Calculated properties

formula, system, theory, remark, result
W on Ga's site with added H near the interface of amorphous Al2O3 on β-Ga2O3(-201), 0.3 Å from interface 1 on the β-Ga2O3 side, TASK, one site in one model; not checked against measurements, transition level above valence band of β-Ga2O3 (+1/0) 3.29 eV
W on Ga's site with added H near the interface of amorphous SiO2 on β-Ga2O3(-201), 2.6 Å from interface 1 on the β-Ga2O3 side, HISS, one site in one model; includes a wider rearrangement of the stack; its depth differs with its charge; not checked against measurements, transition level above valence band of β-Ga2O3 (+2/+1) 4.04 eV; transition level above valence band of β-Ga2O3 (+1/0) 4.61 eV